| formula | symmetry | case | theory | density of states within about 0.2 eV of the Fermi level [states/eV per atom] | energy relative to the unstrained cell [meV/atom] | mean in-plane stress, positive in tension [GPa] |
|---|---|---|---|---|---|---|
| Zr2Co2Ni | Immm | +1.6% biaxial strain in the (001) plane | GGA-PBEsol | 1.149 | 4.752 | 3.196 |